First-principles data

[CH3][N]1[SiH]2[N]([CH3])[C]12[CH3] adsorbed on Co(0001); rev-vdW-DF2 (remark: some starts fell apart, so it may be short-lived); C–C bond distance in the adsorbate 1.49 Å
cyclo[CH2CH2CH2CH2CH2CH2] adsorbed on Al-terminated γ-TiAl(110); rev-vdW-DF2; C–C bond distance in the adsorbate 1.53 Å
CH3CH2CH3 adsorbed on Si-terminated tetragonal MoSi2(112); rev-vdW-DF2; C–C bond distance in the adsorbate 1.53 Å
Zr(N(CH3)2)Cp adsorbed on Si-terminated ZrSi2(021) (axes c < a < b); rev-vdW-DF2; C–C bond distance in the adsorbate 1.42 Å
adsorbed CH3CH2CH3 on Al/Ni-terminated NiAl(110); rev-vdW-DF2; C–C bond distance in the adsorbate 1.52 Å
SiCl3OCH(CH3)2 adsorbed on Si-terminated TiSi2(111) (Strukturbericht C54); rev-vdW-DF2; C–C bond distance in the adsorbate 1.52 Å; C-O bond length of the adsorbed species 1.46 Å; O-Si bond length of the adsorbed species 1.61 Å; length of the longest Si-Cl bond within the adsorbed species 2.06 Å
Al(Me-amd)(CH3)2 adsorbed on Rh(111), Me-amd: N,N'-dimethylacetamidinate; rev-vdW-DF2 (remark: some starts fell apart, so it may be short-lived); C–C bond distance in the adsorbate 1.50 Å
Ti(N(CH3)2)2(C2H4)Cl adsorbed on Al-terminated Al3Ti(110); rev-vdW-DF2; C–C bond distance in the adsorbate 1.47 Å; length of the longest Ti-N bond within the adsorbed species 2.31 Å; length of the longest C-N bond within the adsorbed species 1.48 Å; Ti-Cl bond length of the adsorbed species 2.46 Å